DFT results

| formula | space group | system | theory | remark | result |
|---|---|---|---|---|---|
| BeZnSe$_2$ | P3m1 | Br dopant on a Se site (next to 3 Be and 1 Zn), 1 out of 18 | revPBE | doubtful | cell spin magnetic moment 0.001 Bohr magnetons; largest on-site spin moment 0.000 Bohr magnetons |
| ordered Sn$_{0.5}$Ge$_{0.25}$Si$_{0.25}$O$_2$ | Pm | Al dopant on a Sn site (site 2 of 2), dopant: Al, 25% | HSE03 | doubtful: the moment doesn't fit the electron count, so bands are partly filled on this k-mesh | theoretical largest spacing between adjacent energy levels near the Fermi level 2.870 eV; theoretical energy separation between the highest filled and lowest empty states 0.000 eV; cell spin magnetic moment 0.513 Bohr magnetons; largest on-site spin moment 0.322 Bohr magnetons |